Simulation summary

Q: What does HSE06 give for In on Hf's site next to a vacancy of O in monoclinic HfO2 in P21/c (on the O site with 3 Hf neighbours at a mean 2.08 Å, net spin 1 μB at charge +2 and 0 μB at charge +1) (remark: such energies were too low in their lab check)?
A: The vertical emission energy if radiative (electron capture at charge +2) is 4.12 eV.

Q: What does HSE06 give for N on Si's site in beta-Si3N4 in P63/m (net spin 1 μB at charge +2 and 0 μB at charge +1) (remark: a lower electronic state was found; such energies were too low in their lab check)?
A: The vertical emission energy if radiative (electron capture at charge +2) is 4.04 eV and the vertical photoionization energy (hole release from charge +2) is 1.73 eV.

Q: What does r2SCAN give for the vacancy-vacancy pair ($\mathrm{V_{O}}$–$\mathrm{V_{Si}}$) in α-quartz SiO$_{2}$ (net spin 1 μB at charge -1 and 0 μB at charge -2) (remark: it has rearranged away from the named sites; such energies were too low in their lab check)?
A: The vertical emission energy if radiative (electron capture at charge -1) is 2.20 eV, the vertical photoionization energy (electron release from charge -2) is 4.62 eV, the vertical emission energy if radiative (hole capture at charge -2) is 1.98 eV and the vertical photoionization energy (hole release from charge -1) is 4.40 eV.

Q: What does HISS give for the sulfur-tin pair ($\mathrm{S_{Si}}$–$\mathrm{Sn_{Si}}$) in c-Si (net spin 0 μB at charge +2 and 1 μB at charge +1) (remark: such values missed their lab check)?
A: The vertical emission energy if radiative (electron capture at charge +2) is 0.51 eV, the vertical photoionization energy (electron release from charge +1) is 0.58 eV, the vertical emission energy if radiative (hole capture at charge +1) is 0.84 eV and the vertical photoionization energy (hole release from charge +2) is 0.90 eV.